amorphous SiO2 with 4.1 OH/nm², tetrakis(dimethylamido)hafnium adsorbed on a full inhibitor layer of acetic acid (bound by AcOH + OH* → C2H3O2* + H2O; 3.4 per nm²), less one molecule per cell,, lateral cell area 1.45 nm², under 10 Pa of gas | transition-state theory on optB88-vdW//r²SCAN+rVV10 (remark: not checked against measurements; one patch of a glass that a learned potential made; the slab has a lower form; with estimated vibrations) | log10 of the equilibrium fractional coverage by the intact molecule, ignoring reactions (250 °C): -8.0